Q: What does HSE06 give for barium tungstate (BaWO4) (No. 141)?
A: The volume is 19.4 Å3/atom.